{"compound": "VTaNb2C4", "space_group": "I-4m2, No. 119", "method": "DFT-PBEsol", "formation energy from the elements [eV per atom]": -0.58}
{"compound": "TlGaSe2", "space_group": "I4/mcm, No. 140", "method": "PET-OMAD-S (machine-learned potential)", "formation energy from the elements [eV per atom]": -0.53}
{"compound": "Nb2TiC3", "space_group": "Immm, No. 71", "method": "PET-OMAD-S (machine-learned potential)", "formation energy from the elements [eV per atom]": -0.76}
{"compound": "MgSnP", "space_group": "P4/nmm, No. 129", "method": "DFT-PBEsol", "formation energy from the elements [eV per atom]": -0.27}
{"compound": "ZrAgCuAl", "space_group": "P4mm, No. 99", "method": "SevenNet-0 (machine-learned potential)", "formation energy from the elements [eV per atom]": -0.21}
{"compound": "ordered Zr0.75Ti0.25N", "space_group": "Pm-3m, No. 221", "method": "DFT-PBEsol", "remark": "doubtful", "formation energy from the elements [eV per atom]": -1.88}
{"compound": "In3As2Sb", "space_group": "I-4m2, No. 119", "method": "DFT (LDA)", "formation energy from the elements [eV per atom]": -0.15}
{"compound": "CdBi2O6", "space_group": "P-31m, No. 162", "method": "DFT-PBEsol", "formation energy from the elements [eV per atom]": -0.92}
{"compound": "Hf2ZrC2N", "space_group": "I4mm, No. 107", "method": "DFT (LDA)", "remark": "doubtful: it includes the strain energy of another functional's geometry", "formation energy from the elements [eV per atom]": -1.46}
{"compound": "ordered Ga0.5Al0.5Sb", "space_group": "R-3m, No. 166", "method": "DFT-PBEsol", "formation energy from the elements [eV per atom]": 0.03}
{"compound": "tetragonal TlInSe2", "method": "r²SCAN+rVV10", "remark": "doubtful: it includes the strain energy of another functional's geometry", "formation energy from the elements [eV per atom]": -0.66}
{"compound": "Zr2As2S", "space_group": "P-3m1, No. 164", "method": "DFT-PBEsol", "formation energy from the elements [eV per atom]": -0.87}
{"compound": "SrAg2Ge2", "space_group": "I4/mmm, No. 139", "method": "DFT-PBEsol", "formation energy from the elements [eV per atom]": -0.38}
{"compound": "W2AlN", "space_group": "P6_3/mmc, No. 194", "method": "DFT-PBE", "remark": "doubtful: it includes the strain energy of another functional's geometry", "formation energy from the elements [eV per atom]": -0.08}
{"compound": "Sc6InSnC2", "space_group": "Fm-3m, No. 225", "method": "vdW-DF2", "formation energy from the elements [eV per atom]": -0.75}
{"compound": "W7Ti", "space_group": "P-4m2, No. 115", "method": "PET-MAD-S 1.6 (machine-learned potential)", "formation energy from the elements [eV per atom]": 0.04}
{"compound": "IrCu", "space_group": "P4/mmm, No. 123", "method": "DFT-PBEsol", "formation energy from the elements [eV per atom]": 0.28}
{"compound": "WC-type TaN", "method": "DFT-PBEsol", "formation energy from the elements [eV per atom]": -1.33, "lab value": "TaN (phase not stated): formation enthalpy -58.2 kcal/mol (298 K)"}
{"compound": "Rb4BrF3", "space_group": "Pm-3m, No. 221", "method": "DFT-PBEsol", "formation energy from the elements [eV per atom]": -2.32}
{"compound": "In2AlN2Sb", "space_group": "I-4m2, No. 119", "method": "DFT-PBEsol", "formation energy from the elements [eV per atom]": -0.29}
{"compound": "L10 NiCu", "method": "DFT-PBE", "formation energy from the elements [eV per atom]": 0.07}
{"compound": "WVN2", "space_group": "P-6m2, No. 187", "method": "DFT-PBEsol", "formation energy from the elements [eV per atom]": -0.93}
{"compound": "Al3PN2", "space_group": "P3m1, No. 156", "method": "DFT-PBE", "formation energy from the elements [eV per atom]": -0.84}
{"compound": "HfTaCu2", "space_group": "P-6m2", "method": "DFT-PBEsol", "formation energy from the elements [eV per atom]": 0.26}